Simulation summary

N12 run on NbVO5 (P21/m), (010) surface, 5.5 Å film finished: calculated electronic band gap = 2.25 eV
SevenNet-l3i5 (machine-learned potential) run on Al4Ti3O12 (R-3) finished: atomic volume = 9.6 A^3/atom
r2SCAN run on Pb₄Cd₃Te₃Se₄ (#8) finished: atomic volume = 29.3 A^3/atom
LDA run on Zn₃RuOs₂F₁₈ (#143) (remark: doubtful: it includes the strain energy of another functional's geometry) finished: E_f = -1.99 eV/atom
PBEsol run on Cs4ClI3 (Cmmm), Ba substituting for Cs (next to 1 Cl and 5 I), 1 in 16 (remark: doubtful) finished: total magnetic moment per cell = 0.495 Bohr magnetons, maximum local spin moment = 0.051 Bohr magnetons
PET-OMAD-S (machine-learned potential) run on Pd₅Ag₂Bi (#12), neutral silver antisite on the palladium site (next to 4 Ag, 2 Bi and 6 Pd), relative to the pure elements, supercell of 32 atoms finished: formation energy = 0.30 eV
PBEsol run on Th₂NBiO(100) surface (#119), 4.1 Å thick layer finished: E_surf = 1.10 J/m²
sX-LDA run on Al2PAs (Pca21), (100) surface, 6.8 Å film finished: ionization potential (IP) = 6.16 eV